## MgTa2F12 (I41/amd)
r2SCAN results
V/N: 16.6 Å^3/atom

## intermetallic TaPt<sub>10</sub>Cu<sub>4</sub> (I4/m, no. 87)
r2SCAN results
net magnetic moment μ: 0.00 μB/atom

## LaPd2Ge (Pnma), (100) surface
r2SCAN results
WF: 2.66 eV

## Mg<sub>3</sub>(AsO<sub>4</sub>)<sub>2</sub> (P4<sub>3</sub>32, no. 212)
HSE06 results
net magnetic moment μ: 0.00 μB/atom